low-density a-InGaZnO4 (ρ = 4.75 g/cm³), Zn atom (neighbours O at 1.89, 1.91, 2.04 and 2.12 Å; nearest metal Ga at 3.05 Å; 2.32 Å from the defect) at interstitial H (charge +1; as a hydroxyl; nearest metals Zn at 2.3 Å, Zn at 2.4 Å, In at 2.6 Å, Zn at 2.7 Å and Ga at 2.9 Å) / HSE06 ΔSCF on r²SCAN geometries (remark: not checked against measurements; a learned potential made the glass; without the cell's charged background, about 0.2 eV higher per unit of positive charge) / Zn 2p core-level binding energy shift relative to the Zn average in the defect-free film: 0.15 eV